Calculated properties

Formula & Symmetry & Functional & Result \\
\hline
PtAg3 & P4/mmm & r2SCAN & density of states at the Fermi level with spin-orbit coupling 0.37 per eV per atom \\
TaMo3 & P21/m & r2SCAN & density of states at the Fermi level with spin-orbit coupling 0.39 per eV per atom \\
Sr3Pt4Ga4 & Immm & r2SCAN & density of states at the Fermi level with spin-orbit coupling 0.51 per eV per atom \\
Pd7Ge2Sb & I4/mmm & r2SCAN & density of states at the Fermi level with spin-orbit coupling 0.37 per eV per atom \\
Sc2PtCu & P4/mmm & r2SCAN & density of states at the Fermi level with spin-orbit coupling 0.60 per eV per atom; cohesive energy with SOC 5.08 eV atom⁻¹ \\
Pd4Pt15Ag & P4/mmm & r2SCAN & density of states at the Fermi level with spin-orbit coupling 1.50 per eV per atom \\
Mn2Pd6Sn & P-1 & r2SCAN & density of states at the Fermi level with spin-orbit coupling 0.36 per eV per atom \\
Ba8Sn2Bi & C2/m & r2SCAN & density of states at the Fermi level with spin-orbit coupling 0.30 per eV per atom \\
HfNb2Pd9 & I4/mmm & r2SCAN & density of states at the Fermi level with spin-orbit coupling 0.36 per eV per atom \\
ScHfRuCu & P4mm & r2SCAN & density of states at the Fermi level with spin-orbit coupling 0.54 per eV per atom; cohesive energy with SOC 5.50 eV atom⁻¹ \\
PuRu3B2 & P6/mmm & r2SCAN & density of states at the Fermi level with spin-orbit coupling 1.02 per eV per atom \\
La2IrInC & P4/mmm & r2SCAN & density of states at the Fermi level with spin-orbit coupling 0.60 per eV per atom \\
La3Y2NpN6 & C2/m & r2SCAN & density of states at the Fermi level with spin-orbit coupling 0.19 per eV per atom \\
NiCu2Au4 & I4/mmm & r2SCAN & density of states at the Fermi level with spin-orbit coupling 0.39 per eV per atom \\
Cu3AuZn6 & P21/m & r2SCAN & density of states at the Fermi level with spin-orbit coupling 0.24 per eV per atom \\
EuTl2 & P63/mmc & r2SCAN & density of states at the Fermi level with spin-orbit coupling 0.26 per eV per atom \\